Computed values

Within r2SCAN with HSE06 band edges, substitutional Cu on the Cd site (CuCd) in hawleyite (cadmium sulfide) (remark: a further charge may be stable; this method missed its lab check) is found to have a most positive stable charge of 0.00 e and a lowest stable charge state of -1 e.
Within DFT-HSE06, substitutional Na on the Ga site (NaGa) in ZB gallium arsenide (remark: a further charge may be stable) is found to have a most positive stable charge of 0.00 e and a lowest stable charge state of -2 e.
Within r2SCAN with HSE06 band edges, substitutional Zn on the Ga site (ZnGa) in hexagonal gallium nitride (remark: a further charge may be stable; this method missed its lab check) is found to have a most positive stable charge of 0.00 e and a lowest stable charge state of -1 e.
Within DFT-HSE06, a P interstitial defect (P$_\text{i}$) in 4H-silicon carbide (#186) (remark: a lower state may be missing; a further charge may be stable; this method missed its lab check) is found to have a most positive stable charge of 3 e and a lowest stable charge state of -1 e.
A Ta interstitial defect (Ta$_\text{i}$) in arsenic triselenide (As$_{2}$Se$_{3}$) (#12) was studied in r2SCAN+rVV10 with HSE06 band edges (remark: a lower state may be missing; the guest may have taken a host atom's site; a further charge may be stable; this method missed its lab check), where its most positive stable charge equals 3 e.
Substitutional Y on the Mo site (YMo) in 2H-molybdenum disulfide (#194) was studied in DFT-HSE06 (remark: not checked against measurements), where its most positive stable charge equals 0.00 e and its lowest stable charge state equals -2 e.
Within DFT-HSE06, a P interstitial defect (P$_\text{i}$) in HZO (HfZrO$_{4}$) (#65) (remark: a lower state may be missing; a further charge may be stable; this method missed its lab check) is found to have a most positive stable charge of 5 e and a lowest stable charge state of -5 e.
Within r2SCAN with HSE06 band edges, interstitial B in α-quartz GeO2 (P3121) (remark: a lower state may be missing) is found to have a most positive stable charge of 3 e and a lowest stable charge state of -1 e.
Within r2SCAN with HSE06 band edges, a Zn interstitial defect (Zn$_\text{i}$) in cuprite cuprous oxide (remark: a lower state may be missing; the guest may have taken a host atom's site; a further charge may be stable) is found to have a most positive stable charge of 2 e.
A Na interstitial defect (Na$_\text{i}$) in baddeleyite (zirconia) was studied in DD-RSH-CAM (remark: a lower state may be missing; a further charge may be stable; this method missed its lab check), where its most positive stable charge equals 1 e and its lowest stable charge state equals 0.00 e.
Within r2SCAN with HSE06 band edges, a W interstitial defect (W$_\text{i}$) in diamond-cubic germanium (remark: a lower state may be missing; this method missed its lab check) is found to have a most positive stable charge of 1 e and a lowest stable charge state of 0.00 e.
Interstitial H in wurtzite AlN (P63mc) was studied in DD-RSH-CAM (remark: this method missed its lab check), where its most positive stable charge equals 1 e and its lowest stable charge state equals -1 e.
Within DFT-HSE06, a Na interstitial defect (Na$_\text{i}$) in zinc blende GeSi (remark: a lower state may be missing; this method missed its lab check) is found to have a most positive stable charge of 1 e and a lowest stable charge state of 0.00 e.
A F interstitial defect (F$_\text{i}$) in anosovite-type tantalum(V) nitride was studied in DD-RSH-CAM (remark: a lower state may be missing; the guest may have taken a host atom's site; this method missed its lab check), where its most positive stable charge equals 3 e.
Within DFT-HSE06, substitutional F on the O site (FO) in monoclinic hafnium oxide (#14) (on the 4e site with 3 Hf + 1 O neighbours at a mean 2.19 Å) (remark: this method missed its lab check) is found to have a most positive stable charge of 1 e.
Mo on a lattice site (MoC) in diamond (carbon) was studied in r2SCAN with HSE06 band edges (remark: a charge may not be stable), where its most positive stable charge equals 2 e.